Compound, Symmetry, expt., Theory, Remark, Result
tetragonal NaCuTe, P4/nmm, -, hybrid DFT (HSE06), -, "theoretical smallest direct band-gap energy E_g,dir 1.64 eV; theoretical energy gap including spin-orbit interaction 1.41 eV; crystal density 5.16 g cm⁻³; E_hull (compound itself excluded from the hull) 8 meV atom⁻¹"
MgCd2As2, I41/acd, -, hybrid DFT (HSE06), -, "theoretical smallest direct band-gap energy E_g,dir 0.84 eV"
orthorhombic CsCdAlAs2, Pnma, -, HSE06+D3, -, "theoretical smallest direct band-gap energy E_g,dir 0.87 eV; crystal density 5.49 g cm⁻³; E_hull (compound itself excluded from the hull) 47 meV atom⁻¹"
monoclinic ordered W0.5Mo0.5O3, P2_1/c, -, hybrid DFT (HSE06), -, "theoretical smallest direct band-gap energy E_g,dir 2.87 eV; theoretical energy gap including spin-orbit interaction 2.85 eV"
orthorhombic CuTaWSe4, Pmn2_1, -, hybrid DFT (HSE06), -, "theoretical smallest direct band-gap energy E_g,dir 1.42 eV"
rhombohedral BeAl10O16, R3m, -, hybrid DFT (HSE06), -, "theoretical smallest direct band-gap energy E_g,dir 6.41 eV"
trigonal GeSi2, P-3m1, -, hybrid DFT (HSE06), -, "theoretical smallest direct band-gap energy E_g,dir 1.90 eV; theoretical energy gap including spin-orbit interaction 1.02 eV"
wurtzite cadmium oxide, P6_3mc, "CdO (rocksalt, Fm-3m): smallest direct gap 2.3 eV (optical band gap)", hybrid DFT (HSE06), -, "theoretical smallest direct band-gap energy E_g,dir 1.11 eV"
PdO2, P-3m1, -, hybrid DFT (HSE06), -, "theoretical smallest direct band-gap energy E_g,dir 2.83 eV"
monoclinic PbSb3OSe2S2F, C2/m, -, r2SCAN+rVV10, -, "theoretical smallest direct band-gap energy E_g,dir 1.24 eV; theoretical energy gap including spin-orbit interaction 1.11 eV"
tetragonal aluminum niobate, I4_1md, -, r2SCANh, -, "theoretical smallest direct band-gap energy E_g,dir 3.50 eV; crystal density 4.98 g cm⁻³; E_hull (compound itself excluded from the hull) 59 meV atom⁻¹"
hexagonal RbHf6O2(CN2)3F15, P-6m2, -, r2SCANh, -, "theoretical smallest direct band-gap energy E_g,dir 4.60 eV; crystal density 5.04 g cm⁻³"
cubic gadolinium tungstate, P2_13, "Gd2W3O12 (C2/c): density 7470 kg/m³, or 7.47 g/cm³", hybrid DFT (HSE06), -, "theoretical smallest direct band-gap energy E_g,dir 6.32 eV; crystal density 4.43 g cm⁻³; E_hull (compound itself excluded from the hull) -49 meV atom⁻¹"
monoclinic KNa4(CN2)2(N3), C2/m, -, hybrid DFT (HSE06), -, "theoretical smallest direct band-gap energy E_g,dir 4.43 eV"
monoclinic Hf2Ti3GeO12, Pc, -, hybrid DFT (HSE06), -, "theoretical smallest direct band-gap energy E_g,dir 4.81 eV"
tetragonal Fe2Ge3, P-4c2, -, hybrid DFT (HSE06), -, "theoretical smallest direct band-gap energy E_g,dir 0.41 eV"
tetragonal DyBi2O4I, P4/mmm, -, hybrid DFT (HSE06), 4f levels left out, "theoretical smallest direct band-gap energy E_g,dir 2.67 eV"
NaLiCu2O4, P2/m, -, r2SCAN+U, -, "theoretical smallest direct band-gap energy E_g,dir 1.35 eV"
tetragonal Cs3TlCu4Ge4Se12, P4cc, -, hybrid DFT (HSE06), -, "theoretical smallest direct band-gap energy E_g,dir 2.26 eV; crystal density 4.59 g cm⁻³; E_hull (compound itself excluded from the hull) 31 meV atom⁻¹"
rhombohedral PZO, R3c, -, hybrid DFT (HSE06), -, "theoretical smallest direct band-gap energy E_g,dir 4.07 eV; theoretical energy gap including spin-orbit interaction 3.77 eV"
hexagonal ordered NaTa0.5Nb0.5O2, P-6m2, -, hybrid DFT (HSE06), -, "theoretical smallest direct band-gap energy E_g,dir 2.18 eV; theoretical energy gap including spin-orbit interaction 2.02 eV"
monoclinic Cs4Ru(CN)6, C2/m, -, r2SCAN+rVV10, -, "theoretical smallest direct band-gap energy E_g,dir 4.64 eV"
rock-salt quicklime, Fm-3m, "smallest direct gap 6.88 eV (NaCl type, single crystal, 2 K, direct gap at X point), density 3.35 g/cm³ (theoretical (fully dense))", hybrid DFT (HSE06), -, "theoretical smallest direct band-gap energy E_g,dir 5.73 eV; crystal density 3.37 g cm⁻³; E_hull (compound itself excluded from the hull) -919 meV atom⁻¹"
monoclinic CaPbZrTiO6, P2_1, -, r2SCANh, -, "theoretical smallest direct band-gap energy E_g,dir 3.97 eV; crystal density 6.24 g cm⁻³"
NiPdP4, P-1, -, hybrid DFT (HSE06), -, "theoretical smallest direct band-gap energy E_g,dir 1.27 eV"
monoclinic Mg2TaN3, C2/m, -, hybrid DFT (HSE06), -, "theoretical smallest direct band-gap energy E_g,dir 2.54 eV"
rhombohedral Sr2AgInAsPH2, R3m, -, hybrid DFT (HSE06), -, "theoretical smallest direct band-gap energy E_g,dir 0.45 eV"
tetragonal ordered Cd0.5Zn0.5GeAs2, I-4, -, DFT (r2SCAN), -, "theoretical smallest direct band-gap energy E_g,dir 0.32 eV"
3R-WS2, R3m, "smallest direct gap 2.06 eV (3R, 77 K, A exciton transition energy, exciton binding not added)", r2SCAN+D4, -, "theoretical smallest direct band-gap energy E_g,dir 1.96 eV"
cubic RbNa2As, Fm-3m, -, hybrid DFT (HSE06), -, "theoretical smallest direct band-gap energy E_g,dir 1.24 eV"
orthorhombic Sc2Si4O11, C222_1, -, hybrid DFT (HSE06), -, "theoretical smallest direct band-gap energy E_g,dir 6.80 eV"
monoclinic B4O3N2, C2/c, -, hybrid DFT (HSE06), -, "theoretical smallest direct band-gap energy E_g,dir 6.24 eV"